{"formula": "tetragonal LaCoIrGe2", "sg": "#119", "xc": "HISS", "calculated energy band gap [eV]": 0.00}
{"formula": "monoclinic ordered AgAlTe0.5S1.5", "sg": "#5", "xc": "DFT-PBEsol", "volume per atom [Å³ per atom]": 22.7}